Computed values

LDA gives In6TeSe2S3 (Cm) (-2.4% uniaxial strain along [100]) (remark: doubtful: the gap is so narrow that the bands may be inverted) a hole effective mass (harmonic mean over directions) of 0.114 m_0.
GLLB-SC predicts that InAlAs2 (P3m1) has a hole effective mass (harmonic mean over directions) of 0.219 m_0.